Computed values

## monolayer WS2 on Ag(111)
r2SCAN+rVV10 with HSE06 band edges results
remark: this method failed a lab check: a barrier's change between two contacts, against spectra
electron barrier: 0.414 eV
hole barrier: 1.65 eV

## film of Ir(111) on CuAlO2(01−12)
r2SCAN+rVV10 results
remark: this method failed a lab check: a work of adhesion's change between two substrates
work of separation: 1.46 J/m²
work of adhesion (at most twice the metal's surface energy): 1.46 J/m²
contact angle: 120 degrees

## Pmn21 AgCu2PS4(110)/C2/m As2Te3(001) interface, lattice match 3
r2SCAN+rVV10 results
work of separation: 0.361 J/m²
shortest distance across: 2.45 Å
interface dipole: 0.301 eV

## F-43m InAs(110)/Fm-3m PbSe(110) interface
r2SCAN+rVV10 results
work of separation: 0.915 J/m²
shortest distance across: 2.71 Å
interface dipole: 0.370 eV

## AlAs/AlGaAs (50% Al) heterojunction, coherently strained to (001)-oriented AlAs
HSE06 + SOC results
electron barrier from the first layer into the second: 0.254 eV
hole barrier from the first layer into the second: -0.302 eV
calculated first layer's gap: 1.99 eV
calculated second layer's gap: 1.94 eV

## kappa-phase Hf9W4B
DFT-PBEsol results
magnetic moment: 0.00 μB/atom

## CdSTe (25% Te)/In0.375Al0.3125Ga0.3125As heterojunction, coherently strained to (110)-oriented InP
HSE06 + SOC results
hole barrier from the first layer into the second: -0.557 eV
calculated first layer's gap: 1.38 eV
calculated second layer's gap: 1.08 eV

## (201)-oriented MnNi3Ge2 surface (P21/m, No. 11)
DFT (r2SCAN) results
surface energy: 1.37 J/m2

## Sr3GeO (Pnma)
DFT (r2SCAN) results
density: 4.53 g/cm³
energy above competing phases: -17 meV/atom
cohesive energy: 4.02 eV/atom

## Pnna SnWO4(010) on top of P42/nmc HfO2(100)
r2SCAN+rVV10 with HSE06 band edges results
valence offset (film less substrate): 1.23 eV
conduction offset (film less substrate): -3.30 eV

## PdTi on amorphous ZrO2
DFT (r2SCAN) results
remark: a learned potential made the glass
work function of the parted electrode: 3.77 eV
unrelaxed work of separation: 3.12 J/m²

## Fdd2 PdF4(100) on top of Fd-3m MgAl2O4(111)
r2SCAN+rVV10 with HSE06 band edges results
valence offset (film less substrate): -0.407 eV
conduction offset (film less substrate): -4.72 eV

## I41/amd Mo2N(001)/P63/mmc Co(0001) interface
r2SCAN+rVV10 results
work of separation: 3.45 J/m²
shortest distance across: 2.27 Å
contact potential: -1.41 eV

## amorphous Nb0.7Ti0.3O2.35/4H-SiC interface
r2SCAN with hybrid band edges results
remark: a learned potential made the glass
hole barrier: 2.38 eV

## P-3m1 Ta2C(0001) on Pbcn CaNb2O6(010)
r2SCAN+rVV10 results
remark: this method failed a lab check: work of separation
work of separation: 2.50 J/m²

## R-3 Ba2BiSbO6(10-14) on C2/m BaBiO3(10-1)
r2SCAN+rVV10 with HSE06 band edges results
valence offset (film less substrate): -0.448 eV
conduction offset (film less substrate): 1.67 eV

## film of Ag(111) on PbWO4(101)
r2SCAN+rVV10 with HSE06 band edges results
electron barrier: 1.85 eV

## 1L-Sb2Te3/1L-In2Se3-tet
r2SCAN+rVV10 with HSE06 band edges results
electron barrier from the lower sheet into the upper: -0.599 eV

## film of Al(111) on β-gallia-type Al2O3(100)
r2SCAN+rVV10 results
remark: this method failed a lab check: a work of adhesion's change between two substrates
work of separation: 0.350 J/m²
work of adhesion (at most twice the metal's surface energy): 0.351 J/m²
contact angle: 131 degrees
observed: Al on Al2O3 (α): work of adhesion = 0.89 J/m² ((0001) face, liquid metal, in vacuum, sessile drop contact angle)

## β-Al0.5In0.25Ga1.25O3/β-(In0.125Ga0.875)2O3 heterojunction, coherently strained to (001)-oriented β-(In0.125Ga0.875)2O3
a dielectric-dependent hybrid + SOC results
remark: this method failed a lab check: barrier for holes
hole barrier from the first layer into the second: 0.0855 eV

## Pnma PtSi(100) on C2/m CuNbO3(110)
r2SCAN+rVV10 with HSE06 band edges results
remark: this method failed a lab check: a barrier's change between two metals on one substrate
electron barrier: 0.633 eV
hole barrier: 1.61 eV

## P21/c Ba2TiO4(10-1) on top of F-43m CdSe(110)
r2SCAN+rVV10 with HSE06 band edges results
valence offset (film less substrate): -2.12 eV
conduction offset (film less substrate): 2.26 eV

## P21/c Ca3WO6(10-1) on top of Pnma CaH2(011)
r2SCAN+rVV10 with HSE06 band edges results
valence offset (film less substrate): -1.67 eV
conduction offset (film less substrate): -1.18 eV

## F-43m CdS(110)/R-3m SmSI(0001) interface
r2SCAN+rVV10 results
work of separation: 0.209 J/m²
shortest distance across: 3.45 Å
interface dipole: 0.457 eV

## Al3Ni/amorphous HfO2
r2SCAN with HSE06 band edges results
remark: a learned potential made the glass; doubtful
hole barrier: 4.36 eV

## P43212 Y2Ge2O7(100)/F-43m BeS(111)B interface, lattice match 2
r2SCAN+rVV10 results
work of separation: 1.42 J/m²
shortest distance across: 1.50 Å
interface dipole: -0.664 eV

## Cmc21 Ge2ON2(110) on top of Fm-3m BaF2(111)
r2SCAN+rVV10 with HSE06 band edges results
valence offset (film less substrate): 3.26 eV
conduction offset (film less substrate): -1.12 eV

## Im-3m Li(100) on P63/mmc Pt2B(0001)
r2SCAN+rVV10 results
work of separation: 2.95 J/m²
shortest distance across: 2.57 Å
contact potential: -2.43 eV

## F-43m AlSb(110) on P-3m1 ZrS2(0001)
r2SCAN+rVV10 results
work of separation: 0.199 J/m²
shortest distance across: 2.34 Å
interface dipole: -0.819 eV

## C2/c Ta2O5(100) on top of R-3m Ba3V2O8(0001)
r2SCAN+rVV10 with HSE06 band edges results
valence offset (film less substrate): -0.712 eV
conduction offset (film less substrate): -1.37 eV

## C2/m ZnV2O6(201) on top of P63/mmc MoTe2(0001)
r2SCAN+rVV10 with HSE06 band edges results
valence offset (film less substrate): -2.83 eV
conduction offset (film less substrate): -0.451 eV

## F-43m YNiBi(110) on top of P63/mmc MoTe2(0001)
r2SCAN+rVV10 with HSE06 band edges results
valence offset (film less substrate): 0.874 eV
conduction offset (film less substrate): -0.115 eV